First-principles data

1. H loss from adsorbed HCOOH to give COOH* and H* on Ru(0001) after preadsorption of 1.9 C5H5 per nm², cell cross-section 1.59 nm^2: harmonic transition-state theory on optB88-vdW//rev-vdW-DF2 (remark: the same calculation in rev-vdW-DF2 missed its lab check on clean surfaces' barriers) log10 of the forward rate constant in s⁻¹ (200 °C) 10.1, log10 of the forward rate constant in s⁻¹ (300 °C) 10.5, log10 of the forward rate constant in s⁻¹ (400 °C) 10.8, log10 of the backward rate constant in s⁻¹ (300 °C, per site at unit coverages) 3.0
2. non-crystalline In–Ga–Zn oxide with [In]:[Ga]:[Zn] = 3:2:1, O atom (neighbours Ga at 1.93 Å (which has 5 O), Ga at 1.95 Å (5 O), In at 2.27 Å (6 O), In at 2.47 Å (6 O)), pristine structure from quench run 7, 1 eV line broadening, absolute energy scale set by the measured peak of ZnO: r²SCAN with a full core hole (remark: such values missed their lab check; a learned potential made the glass) onset of the O K-edge absorption (where the cross-section reaches 0.25 Mb) 531.84 eV, centroid of the O K-edge absorption (over 528 to 548 eV) 538.59 eV, peak energy of the O K-edge absorption (1st of 3 peaks) 533.7 eV, peak energy of the O K-edge absorption (2nd of 3 peaks) 538.4 eV, peak energy of the O K-edge absorption (3rd of 3 peaks) 541.8 eV
3. wurtzite GaN (P63mc), Ir on Ga's site, in its lowest form at each charge: HSE06 (remark: not checked against measurements) transition level above valence band (+1/0) 1.94 eV, pressure coefficient of the transition level's height above the valence band (+1/0) 4 meV/GPa, pressure coefficient of the transition level's depth below the conduction band (+1/0) 34 meV/GPa
4. C2 adsorbed on Al-terminated Ni2Al3(10-11): rev-vdW-DF2 net Bader charge on the adsorbate -2.48 e, work function change on adsorption (one adsorbate per 1.21 nm²) 0.29 eV, highest harmonic wavenumber of the adsorbate 1391 cm-1